First-principles data

With r2SCAN+rVV10, we obtain for Cu2HgSiTe4 (P-42m) a magnetic moment per atom of 0.00 Bohr magnetons per atom. Calculations on BaGe2Se5 (Fd-3m) with r2SCAN+rVV10 yield an average volume per atom of 29.9 A^3/atom. Calculations on Tl2SnO2 (R-3m, No. 166) with HSE06 with spin-orbit coupling yield a HSE06 band gap including spin–orbit coupling of 0.00 eV and an E_inv (HSE06, negative for inverted bands) of 0.06 eV. Calculations on Ta6NbAl (I212121) with r²SCAN yield a signed spin polarisation of the current (majority +, minority −) of 0.0 %, a smallest principal value of the plasma frequency tensor of 2.42 eV, a highest Drude plasma frequency along any direction of 2.59 eV, a ρλ of 18.0 10⁻¹⁶ Ω m², a minimum ρλ over the transport axes of 17.0 10⁻¹⁶ Ω m² and a resistivity times electron mean free path along the axis where the product is largest of 19.1 10⁻¹⁶ Ω m². With r2SCAN+rVV10, for the best-conducting or the mean polarisation, we obtain for PdTa2Se6 (C2/m) a ħω_p of the lowest plasmon (most conductive polarisation or polarisation average) of 20.64 eV. Calculations on NaTi2N3 (I4/mmm) with r²SCAN yield a magnetic moment per atom of 0.00 Bohr magnetons per atom. Calculations on BaPt2Bi2 (I4/mmm, No. 139) (wavelength: 633, thickness: 10) with PBEsol yield a yellowness (b*) of 11, a chroma of 11, a solar absorption efficiency of a flat surface of 47 %, a luminous transmittance in daylight (10 nm film) of 28 %, a hyperbolic bandwidth of 0.00 eV and a reflectivity difference ΔR between polarisations at λ = 633 nm of 12 points. With r²SCAN, we obtain for CaZn(SeCN)4 (P1) a formation enthalpy of -0.08 eV per atom. Calculations on Ti2MoGe2 (P4/mbm, No. 127) (element: Ge) with PBEsol, harmonic yield a lowest zone-centre optic phonon wavenumber calculated with PBEsol (negative when imaginary) of 102 cm⁻¹, a PBEsol wavenumber of the highest mode at q = 0 with no LO-TO correction of 341 cm⁻¹, a PBEsol frequency of the softest cell-doubling mode (negative values denote imaginary modes) of 86 cm⁻¹, a most negative phonon frequency (PBEsol, 0 if no imaginary modes) of 0 cm⁻¹, a maximum lattice vibrational frequency at the PBEsol level of 349 cm⁻¹ and a mean vibrational frequency calculated with the PBEsol functional of 214 cm⁻¹. Calculations on Hg3SnF6 (P-1, No. 2) with the Bethe-Salpeter equation (on r2SCAN's bands) yield a Bethe-Salpeter binding energy Eb of the first singlet exciton of 0.797 eV, an energy offset ΔE of the lowest optically bright exciton from the lowest singlet state of 0.000 meV, an energy of the first non-dark singlet exciton relative to the lowest singlet of 0.000 meV, a total oscillator strength density of the lowest-lying bright exciton of 6.93 per nm³, a first bright exciton's oscillator strength in its most strongly absorbed polarisation of 20.8 per nm³ and an energy of the lowest singlet exciton relative to the lowest triplet of 901.3 meV. Calculations on CaPdN (P4/mmm) with r2SCAN+rVV10 yield a signed spin polarisation of the current (majority +, minority −) of 0.0 %, a r.m.s. velocity on the Fermi surface of 2.53 10⁵ m/s, a smallest principal value of the plasma frequency tensor of 2.29 eV, a ρλ of 24.5 10⁻¹⁶ Ω m², a minimum ρλ over the transport axes of 23.2 10⁻¹⁶ Ω m² and a resistivity times electron mean free path along the axis where the product is largest of 25.3 10⁻¹⁶ Ω m². With linear response in PBEsol, we obtain for anti-rutile Ti2N a total EPC strength of 0.31. Calculations on KGa2AsSe2 (P-4m2, No. 115) with r2SCAN+rVV10 yield a formation enthalpy of -0.85 eV per atom. Calculations on Sr2InN (Cmcm, No. 63) with r2SCAN, from the optical spectrum yield a ħω_p (Drude) of 2.57 eV. With r2SCAN+rVV10, we obtain for Sr(BF4)2 (I4/m, No. 87) a lowest optical phonon frequency at Γ of 61 cm⁻¹ and a max. Gamma-point phonon frequency (incl. LO/TO splitting) of 1166 cm⁻¹. With r2SCAN+U+rVV10, we obtain for SrMnBr4 (P2/m, No. 10) a maximum local magnetic moment of 4.59 μ_B, a magnetization of 0.00 T and a magnetic energy difference ΔE = E_other − EFM (lowest-energy other order) of -1 meV per magnetic atom. With r2SCAN+rVV10, we obtain for LiSrN (Pnma, No. 62) a density ρ of 3.67 g/cm^3, a decomposition energy (negative if stable) of -20 meV per atom and a cohesive energy per atom of 3.43 eV per atom. Calculations on InSn2Cl5 (P2_1/c, No. 14) with HSE06 yield a calculated smallest direct gap of 3.27 eV and a calculated fundamental gap including spin–orbit effects of 3.22 eV. With r2SCAN+D4, we obtain for AgHg2AsI2 (I-42d, No. 122) a smallest energy separation to the next band among states near the valence band maximum of 0.49 eV, a hole effective mass in the lightest direction of 0.56 m_0, a highest hole effective mass in any crystal direction of 1.25 m_0 and a vertical energy spacing from the valence band edge to the next band below of 0.57 eV. Calculations on NaGaS2 (I-42d, No. 122) with r²SCAN yield an optical dielectric constant of 4.28, a lowest optical phonon frequency at Γ of 92 cm⁻¹, a max. Gamma-point phonon frequency (incl. LO/TO splitting) of 409 cm⁻¹ and a mean infrared-active phonon frequency of 172 cm⁻¹. Calculations on BaZnF4 (Cmc2_1, No. 36) with r²SCAN yield a density ρ of 5.21 g/cm^3 and a cohesive energy per atom of 4.58 eV per atom. Calculations on Ba2ZrTe4 (Pbam) with r2SCAN, of the electrons alone, at long wavelengths yield a birefringence of 0.432 and an index of refraction of 2.884. Calculations on Nb4C2PS2 (R3m, No. 160) with r2SCAN+rVV10 yield a magnetic moment per atom of 0.00 Bohr magnetons per atom. Calculations on Zn2Os(CN)6 (Immm, No. 71) with r2SCAN+rVV10 yield a formation enthalpy of 0.09 eV per atom. With PBEsol, we obtain for In3Te4 (R-3m, No. 166) a ρ(300 K) of 50.3 micro-ohm cm. Calculations on KIr2As2 (I4/mmm, No. 139) with r²SCAN yield an electrical resistivity due to phonon scattering at 300 K in the direction of highest conductivity, calculated with r²SCAN of 21.67 micro-ohm cm, a resistivity anisotropy ρ_max/ρ_min (r2SCAN) of 5.89, a r2SCAN electron-phonon resistivity at 77 K in the Ziman approximation of 5.42 micro-ohm cm, a temperature coefficient of the phonon-limited resistivity at 300 K in r2SCAN of 0.354 % per K, a τ_Drude (300 K, r2SCAN) of 13.9 fs and a r2SCAN plasma frequency of 3.43 eV. Calculations on Sr4SiI4 (C2/m, No. 12) with r2SCAN+rVV10 yield a density ρ of 4.08 g/cm^3, a decomposition energy (negative if stable) of -19 meV per atom and a cohesive energy per atom of 3.56 eV per atom. With r2SCAN+rVV10, we obtain for BaHgSn (P63mc) a calculated energy gap of 0.00 eV. With r2SCAN, of the electrons alone, at long wavelengths, we obtain for KIO3 (P1, No. 1) an index of refraction of 1.792 and a birefringence of 0.077. As measured, it has a refractive index of 1.7 (triclinic, single crystal, at 500 nm, least principal value). With r²SCAN, we obtain for NaCl-type CsF a density ρ of 4.64 g/cm^3, a decomposition energy (negative if stable) of -352 meV per atom and a cohesive energy per atom of 3.64 eV per atom. Experimentally, CsF (Fm-3m) has a density of 4.5 g/cm³ (B1) and a cohesive energy of 711 kJ/mol (heats of formation). With r2SCAN+rVV10, we obtain for Ba2MgCl6 (Fm-3m, No. 225) a density ρ of 3.79 g/cm^3, a decomposition energy (negative if stable) of 51 meV per atom and a cohesive energy per atom of 4.28 eV per atom. With G₀W₀@r2SCAN, we obtain for ZnC4O4 (C2/m, No. 12) a calculated difference between the direct and fundamental G0W0 band gaps without excitonic effects of 0.62 eV.